DFT results

- trigonal As4Ca3Cu2Zn2 (#164), Mg atom occupying a Cu lattice site: HSE06 hybrid DFT transition level above valence band (+1/0) 0.67 eV, transition level below conduction band (+1/0) 0.00 eV
- AcScF6 (R-3), F vacancy: r2SCAN with HSE06 band edges unpaired electrons (charge +1) 0.00, unpaired electrons (charge 0) 1, unpaired electrons (charge -1) 0.00